First-principles data

An O vacancy with one H 2.2 Å away (charge 0; as H on metal; the missing O was bonded to 2 In and 1 Ga; the metals nearest to the vacant site are In at 1.7 Å, Ga at 1.9 Å, In at 2.9 Å, Zn at 3.2 Å and In at 3.4 Å) in amorphous In-Ga-Zn oxide (In:Ga:Zn = 3:1:1) was studied in HSE06 on r2SCAN geometries (remark: not checked against measurements; a learned potential made the glass; it may ionize in a larger cell; this form is never the stable one in HSE06), where its second-moment width √M2 of the full In, Ga and H ESR hyperfine envelope equals 142.4 mT, its residual In, Ga and H hyperfine-induced ESR width without the dominant nucleus (SD of the full spectrum about its centre) equals 50.6 mT and its spin participation ratio (as a fraction of a cell of about 170 atoms) equals 0.054.

An O vacancy with one H 2.2 Å away (charge 0; as H on metal; the missing O was bonded to 2 Ga and 1 Zn; the metals nearest to the vacant site are Ga at 1.8 Å, Ga at 2.0 Å, Zn at 2.4 Å, Ga at 3.1 Å and Ga at 3.1 Å) in amorphous gallium zinc oxide with an atomic Ga:Zn ratio of 5:1 was studied in DFT (r2SCAN) (remark: not checked against measurements; a learned potential made the glass; this form is never the stable one in HSE06), where its second-moment width √M2 of the full In, Ga and H ESR hyperfine envelope equals 43.8 mT, its residual In, Ga and H hyperfine-induced ESR width without the dominant nucleus (SD of the full spectrum about its centre) equals 21.1 mT and its spin participation ratio (as a fraction of a cell of about 170 atoms) equals 0.046.